{"compound": "NiAs-type MgSe", "space_group": "P63/mmc", "system": "(10-10) surface, 10.0 Å film", "method": "MS2", "ionization potential (IP) [eV]": 6.30}
{"compound": "SrMg₂P₂(11-20) slab", "space_group": "#164", "system": "d_slab = 12.8 Å", "method": "LDA", "ionization potential (IP) [eV]": 4.50}